| Crystal | Symmetry | System | Theory | Remark | Result |
|---|---|---|---|---|---|
| V2Ti2C3N | No. 166 | - | PBEsol | - | N(E) within ~0.4 eV of E_F 0.431 states/eV per atom |
| Sn2NiCu2Au | No. 12 | - | r2SCAN+rVV10 | - | ΔH_f -0.08 eV atom⁻¹ |
| LiH2AsOF6 | No. 74 | neutral missing lithium atom, 44-atom cell | PBEsol | doubtful: differences from other cells or methods may come from unequal k-meshes, smearings or other settings | maximum spin magnetic moment on a single atom 0.161 Bohr magnetons |
| Al4P3As | P3m1 | (11-20) surface, 3.9 Å film | HSE06 | - | calculated VBM–CBM gap 2.94 eV |